First-principles data

C-doped Pt at 700 K / r2SCAN meta-GGA / minimum segregation energy: -0.978 eV / volume change per dissolved impurity atom: 11.180 Å^3
Cl-doped Mo at 500 K / r2SCAN meta-GGA / minimum segregation energy: -3.056 eV / volume change per dissolved impurity atom: 0.450 Å^3